{"compound": "trigonal Hf4ZrTa5Si6", "space_group": "P3, No. 143", "method": "PBEsol", "ΔE_f [eV per atom]": -0.66}
{"compound": "orthorhombic Fe2Ru3Ni3", "space_group": "Pmmm, No. 47", "method": "PET-OMat-S (machine-learned potential)", "ΔE_f [eV per atom]": 0.10}